Computed values

SrCaGaGeN in P21/m by r²SCAN (remark: may be too low, without LO-TO splitting) -> maximum phonon frequency 669 cm-1
trinickel boride in Pnma by r²SCAN -> √⟨u_a²⟩ of Ni at 298 K 0.070 Å, √⟨u_b²⟩ of Ni at 298 K 0.064 Å, 298 K rms displacement ⟨u_c²⟩^(1/2) of nickel atoms 0.070 Å, √⟨u_a²⟩ of B at 298 K 0.069 Å, √⟨u_b²⟩ of B at 298 K 0.082 Å, 298 K rms displacement ⟨u_c²⟩^(1/2) of boron atoms 0.084 Å
CoAl2Cr3S8 in R3m, at 600 K by r²SCAN -> lattice contribution to the thermal conductivity 5.9 W m⁻¹ K⁻¹, lattice thermal conductivity without isotope scattering 5.9 W m⁻¹ K⁻¹, polycrystalline lattice thermal conductivity (100 nm grain size) 3.6 W m⁻¹ K⁻¹, phonon thermal diffusivity Dph 2.6 mm²/s, CV/V 2.27 MJ/(m³ K), heat-capacity-weighted mean anharmonic linewidth relative to frequency (%) 1.7
Mg2Ga2Se2S3 in P-3m1, holes by r2SCAN with spin–orbit coupling -> peak thermoelectric power factor per relaxation time at 300 K 9.7 ×10¹⁰ W/(m K² s), peak thermoelectric power factor per relaxation time at 600 K 19 ×10¹⁰ W/(m K² s), peak thermoelectric power factor per relaxation time at 900 K 30 ×10¹⁰ W/(m K² s)